Computed values

Crystal & System & Functional & Remark & ¹⁷O quadrupolar coupling constant C_Q [MHz] & ηQ \\
\hline
low-density a-InGaZnO₄ model with ρ = 4.75 g·cm⁻³ & O atom (bonded to 1 In, 1 Ga and 1 Zn; 3.20 Å from the defect) at interstitial H (charge +1; as a hydroxyl; nearest metals Ga at 2.4 Å, Zn at 2.5 Å, Zn at 2.7 Å, Zn at 2.7 Å and Zn at 3.2 Å) & DFT (r2SCAN) & such values missed their lab check; a learned potential made the glass & 5.27 & 0.47 \\